DFT results

According to GGA-PBEsol, Sn$_{2}$Hg$_{3}$Se$_{2}$Te$_{3}$ (R3m, rhombohedral) has a volume of 26.7 Å³/atom.
According to r²SCAN, CdBe3SeTe3 (Amm2) has a hole mass (harmonic mean over directions) of 0.321 m_e.
According to HISS, V7Ge (Pm-3) (remark: without LO-TO splitting) has a highest zone-center phonon frequency of 344 cm-1.
According to MACE-MPA-0 (machine-learned potential), Be$_{4}$ZnSe$_{2}$Te$_{3}$ (I$\bar{4}$m2, tetragonal) has a bulk modulus of 65 GPa.
At the SCAN level, ordered Sn$_{0.25}$Si$_{0.75}$ (P$\bar{4}$m2, tetragonal) shows a volume of 23.2 Å³/atom.
At the r²SCAN level, Ti$_{3}$HfCN$_{3}$ (Pm$\bar{3}$m, cubic) shows a formation energy of -1.73 eV/atom.
At the HSE level, TiGeO4 (F-43m) (remark: doubtful: it includes the strain energy of another functional's geometry) shows an energy of mixing from TiO2 and GeO2 in the Fd-3m structure of -49.43 meV/atom.
At the rSCAN level, Ta$_{5}$Pd intermetallic (Cmmm, orthorhombic) shows a calculated band gap of 0.00 eV.